Simulation summary

crystal  case  method  remark  C_Q(¹⁷O) [MHz]
a-InGaZnO₄ at a low density of 5.24 g/cm³  O atom (bonded to 1 In and 2 Ga; 2.73 Å from the defect) at interstitial H (charge -1; as a hydroxyl; nearest metals In at 2.6 Å, Zn at 2.6 Å, Ga at 3.0 Å, Ga at 3.0 Å and Ga at 3.1 Å)  LAK on r2SCAN geometries  such values missed their lab check; a learned potential made the glass; metals trap two of the electrons, and in HSE06 such forms are almost never as stable as charge +1  4.19